We ran r2SCAN meta-GGA on a Cl_O center (site 4 of 5) in monoclinic RbLaW2O8 (C2/m) (site fraction 1/16) and found that its calculated widest gap in the density of states around EF is 2.674 eV and its calculated energy separation between the highest filled and lowest empty states is 1.194 eV.

When a S_i[0] center in monoclinic RbAlS2 (C2) (periodic cell with 32 atoms) is calculated with HSE06 hybrid DFT, the calculated widest gap in the density of states around EF is 4.209 eV and the calculated energy separation between the highest filled and lowest empty states is 4.209 eV.